DFT results

At the PBEsol on HSE06 geometries level, a substitutional vanadium impurity at the zirconium site in baddeleyite (ZrO₂) (defect charge 0, electron spin 1/2, point symmetry ~C1) shows a N↑ − N↓ summed over all O atoms of 0.02 electrons, a N↑ − N↓ summed over all V atoms of 0.95 electrons and a N↑ − N↓ summed over all Zr atoms of 0.03 electrons.

At the HSE06 level, the Pt_{Ti} defect in tetragonal SrTiO₃ in I4/mcm (defect charge +1, electron spin 1/2, point symmetry ~C1) (remark: some of the distortion may be the host's own) shows a N↑ − N↓ summed over all O atoms of 0.56 electrons, a N↑ − N↓ summed over all Pt atoms of 0.45 electrons, a N↑ − N↓ summed over all Sr atoms of 0.00 electrons and a N↑ − N↓ summed over all Ti atoms of -0.02 electrons.